Compound	Space group	System	Theory	Remark	Calculated energy gap [eV]
S4 Sn1 Te1	#12	2D slab, 5-layer slab	HSE12	doubtful: the cell may not be fully relaxed	1.4
VPtSe3Te	Pm	sheet, 1 layer	HSE06+D3(BJ)	doubtful	0.4
Br1 F3 Rb1 Sb1	#2	(010) surface, 6.8 Å thin film	HISS	-	5.5
Ni2 Pd1 Sc3	#123	(110) surface, 4.5 Å thin film	DFT (PBEsol)	-	0.0
Al5 As1 P2 Sb2	#160	(11-20) surface, 8.2 Å thin film	DFT (PBEsol)	-	0.8
C8 Cr1 Ta4 W1 Zr2	#2	-	HSEsol	-	0.0
Ge2 Mn1 Pd1 Sr1	#119	-	hybrid DFT (HSE06)	-	0.0
Pt2Cu13	P-1	(010) surface, 10.7 Å film	DFT (PBEsol)	-	0.0
Mg1 Pb2 Se5 Sn2	#8	-	DFT (r2SCAN)	-	0.5
Ta2RuCoSi2	R-3m	(11-20) surface, 5.9 Å film	DFT (PBEsol)	-	0.0
As2 Fe1 Ni1 Zr4	#6	-	hybrid DFT (HSE06)	-	0.0
As2 Cd1 Fr2 Zn1	#38	-	DFT (r2SCAN)	-	0.0